DFT results

B2GP-PLYP-D3(BJ)//ωB97X-D3(BJ) run on the gas-phase ion-pair formation e⁻ + ZrCl2Br2 → ZrClBr2⁺ + Cl⁻ + e⁻ (remark: not checked against measurements) finished: 0 K thermochemical limit for the reaction = 9.10 eV
B2GP-PLYP-D3(BJ)//ωB97X-D3(BJ) run on dissociative ionization of gaseous C6F12O by electron impact to give CF3CFC(O)CF2CF3 + CF3⁺ + 2 e⁻, parent molecule: perfluoro(2-methyl-3-pentanone) (remark: this method's mean absolute error is over its lab check's limit) finished: 0 K thermochemical limit for the reaction = 12.41 eV
CCSD(T)//ωB97X-D3(BJ) run on reaction AlF2(NH2)(g) + e⁻ → AlF(NH2)⁺(g) + F(g) + 2e⁻ (remark: not checked against measurements) finished: 0 K thermochemical limit for the reaction = 14.41 eV
CCSD(T)//ωB97X-D3(BJ) run on gas-phase dissociative electron attachment e⁻ + SbMe2(iPr) → SbMe2 + iPr⁻ (remark: not checked against measurements) finished: 0 K thermochemical limit for the reaction = 2.51 eV
PBE0-D3(BJ)//ωB97X-D3(BJ) run on loss of neutral Cu(O2CH) on electron ionization of gaseous Cu(O2CH)2 to leave a rearranged O2CH⁺ cation and 2 free electrons (remark: not checked against measurements) finished: 0 K thermochemical limit for the reaction = 11.20 eV
B2GP-PLYP-D3(BJ)//ωB97X-D3(BJ) run on the gas-phase dissociative ionization e⁻ + NbF2Cl3 → NbFCl3⁺ + F + 2 e⁻ (remark: not checked against measurements) finished: 0 K thermochemical limit for the reaction = 12.55 eV
B2GP-PLYP-D3(BJ)//ωB97X-D3(BJ) run on the gas-phase ion-pair formation e⁻ + ZrF4(CO) → ZrF3(CO)⁺ + F⁻ + e⁻ (remark: not checked against measurements) finished: 0 K thermochemical limit for the reaction = 10.25 eV
r2SCAN-D4//ωB97X-D3(BJ) run on gas-phase dissociative ionization e⁻ + Ta(NEt)I3 → TaI3⁺ + NEt + 2 e⁻ (remark: not checked against measurements) finished: 0 K thermochemical limit for the reaction = 13.08 eV
ωB97M-V//ωB97X-D3(BJ) run on gas-phase reaction e + AuBr → Au⁺ + Br + 2e (remark: not checked against measurements) finished: 0 K thermochemical limit for the reaction = 11.45 eV
PBE0-D3(BJ)//ωB97X-D3(BJ) run on gas-phase dissociative ionization e⁻ + WO2Me → W(O)Me + O⁺ + 2 e⁻ (remark: not checked against measurements) finished: 0 K thermochemical limit for the reaction = 21.10 eV
CCSD(T)//ωB97X-D3(BJ) run on gas-phase dissociative electron attachment e⁻ + GeHMe2 → GeHMe⁻ + CH3 (remark: not checked against measurements) finished: 0 K thermochemical limit for the reaction = 1.35 eV
ωB97M-V//ωB97X-D3(BJ) run on dipolar dissociation (DD) channel e⁻ + GeH2Cl2 → H⁻ + [GeHCl2]⁺ + e⁻ (gas phase) (remark: not checked against measurements) finished: 0 K thermochemical limit for the reaction = 10.78 eV
r2SCAN-D4//ωB97X-D3(BJ) run on electron-induced loss of a singly charged hydrogen cation from gas-phase ScH2 leaving neutral ScH and 2 free electrons (remark: not checked against measurements; a ground state's spin is unsure) finished: 0 K thermochemical limit for the reaction = 16.39 eV
PBE0-D3(BJ)//ωB97X-D3(BJ) run on gas-phase dissociative ionization e⁻ + ZnMe2(PH3) → ZnMe(PH3) + CH3⁺ + 2 e⁻ (remark: not checked against measurements) finished: 0 K thermochemical limit for the reaction = 13.00 eV
B2GP-PLYP-D3(BJ)//ωB97X-D3(BJ) run on dissociative electron attachment to gas-phase RuCl2Br2 yielding RuCl2Br⁻ + Br (remark: not checked against measurements) finished: 0 K thermochemical limit for the reaction = -1.37 eV
ωB97M-V//ωB97X-D3(BJ) run on gas-phase dissociative electron attachment e⁻ + MoCp2Cl2 → MoCpCl2 + Cp⁻ (remark: not checked against measurements) finished: 0 K thermochemical limit for the reaction = 0.76 eV
B2GP-PLYP-D3(BJ)//ωB97X-D3(BJ) run on gas-phase ion-pair formation e⁻ + SiF3(SMe) → SiF2(SMe)⁺ + F⁻ + e⁻ (remark: not checked against measurements) finished: 0 K thermochemical limit for the reaction = 10.94 eV
PBE0-D3(BJ)//ωB97X-D3(BJ) run on dipolar dissociation (DD) channel e⁻ + VOBr3 → Br⁻ + [VOBr2]⁺ + e⁻ (gas phase) (remark: not checked against measurements) finished: 0 K thermochemical limit for the reaction = 9.00 eV
PBE0-D3(BJ)//ωB97X-D3(BJ) run on the gas-phase dissociative ionization e⁻ + MgEt(NH2) → Mg(NH2) + C2H5⁺ + 2 e⁻ (remark: not checked against measurements) finished: 0 K thermochemical limit for the reaction = 10.41 eV
ωB97M-V//ωB97X-D3(BJ) run on dissociative electron attachment to gas-phase SeO2(OH) yielding SeO(OH)⁻ + O (remark: not checked against measurements) finished: 0 K thermochemical limit for the reaction = 1.01 eV
r2SCAN-D4//ωB97X-D3(BJ) run on electron-induced loss of a singly charged hydrogen cation from gas-phase PH2 leaving neutral PH and 2 free electrons (remark: not checked against measurements) finished: 0 K thermochemical limit for the reaction = 16.85 eV
r2SCAN-D4//ωB97X-D3(BJ) run on gas-phase DEA channel PH2(NCO) + e⁻ → PH2 + NCO⁻ (remark: not checked against measurements) finished: 0 K thermochemical limit for the reaction = 0.04 eV
CCSD(T)//ωB97X-D3(BJ) run on gas-phase dissociative electron attachment e⁻ + Se(NH2)(OiPr) → Se(OiPr) + NH2⁻ (remark: not checked against measurements) finished: 0 K thermochemical limit for the reaction = 1.84 eV
B2GP-PLYP-D3(BJ)//ωB97X-D3(BJ) run on electron-induced loss of a singly charged oxygen cation from gas-phase TiOF leaving neutral TiF and 2 free electrons (remark: not checked against measurements) finished: 0 K thermochemical limit for the reaction = 20.59 eV